Simulation summary

1. In-Ga-Zn oxide (amorphous, 3:1:2 metal atomic ratio), O atom (bonded to 3 In; to 3 In and 1 Zn without the defect; 3.44 Å from the defect) at interstitial H (charge -1; as a hydroxyl; nearest metals Zn at 2.4 Å, Zn at 2.4 Å, Zn at 2.5 Å, In at 2.8 Å and In at 2.9 Å): DFT-r2SCAN (remark: such values missed their lab check; a learned potential made the glass; metals trap two of the electrons, and in HSE06 such forms are almost never as stable as charge +1; the sign means little, as η is near 1) ¹⁷O NMR quadrupolar coupling parameter C_Q 4.06 MHz, quadrupole asymmetry parameter η 0.95
2. a-InZnO (In:Zn = 1:1), O atom (bonded to 2 In and 3 Zn; 3.60 Å from the defect) at interstitial H (charge -1; as a hydroxyl; nearest metals Zn at 2.0 Å, In at 2.4 Å, In at 2.7 Å, In at 2.7 Å and In at 3.0 Å): HSE06 on r²SCAN geometries (remark: such values missed their lab check; a learned potential made the glass; metals trap two of the electrons, and in HSE06 such forms are almost never as stable as charge +1) ¹⁷O NMR quadrupolar coupling parameter C_Q 3.27 MHz